Compound; Symmetry; Theory; Result
RuPd2NiSi4 (ruthenium palladium nickel silicide); Pm; LDA; atomic volume 13.3 Å³ per atom
intermetallic CoCu3; P6_3/mmc; r²SCAN; "theoretical density 9.003 g/cc; nearest-neighbor distance averaged over all atoms 2.522 Å; cell length a 5.053 Å; lattice parameter c 4.164 Å; average of the 12 shortest interatomic distances from the Cu site 2.534 Å"